1. PrAlH6 (R-3m), (11-20) surface, 9.4 Å film: MACE-MPA-0 (machine-learned potential) surface energy σ 0.39 J/m^2
2. tetragonal CuNi$_{3}$Pt$_{12}$ (No. 123), silver at the platinum position (AgPt) (site 3 of 5), dopant: Ag, 4.17%: OFR2 density of states N(E) averaged over approximately E$_{F}$ ± 0.4 eV 1.228 states/eV per atom, spin polarization ratio near the Fermi energy -23.19 %, maximum local spin moment 0.658 μB
3. monoclinic ordered Mo$_{0.75}$W$_{0.25}$O$_{3}$ (No. 8): r2SCAN+rVV10 average distance from Mo to its 4 nearest neighbors 1.830 angstrom, average distance from W to its 4 nearest neighbors 1.843 angstrom
4. tetragonal Ti$_{8}$CO$_{4}$ (No. 115), neutral vacant titanium site (VTi) (next to 4 O), 26-site supercell: DFT-HSE06 density of states N(E) averaged over approximately E$_{F}$ ± 0.4 eV 0.458 states/eV per atom
5. perovskite RuYO$_{3}$, (100)-oriented surface, 11.6 Å thick film: DFT-r2SCAN (remark: doubtful) work function φ 4.26 eV
6. ZrCd3 (Pm-3m), (111) surface, 15.0 Å film: optB86b-vdW work function φ 4.04 eV
7. orthorhombic Ga$_{4}$PdRh$_{3}$Y$_{2}$ (No. 21), titanium at the yttrium position (TiY), 1-in-6 replacement: DFT-PBEsol density of states N(E) averaged over approximately E$_{F}$ ± 0.4 eV 0.575 states/eV per atom
8. hexagonal Ga$_{3}$Co$_{2}$RhZr$_{3}$ (No. 189), (10-10)-oriented surface, 18.0 Å thick film: DFT-PBEsol work function φ 4.00 eV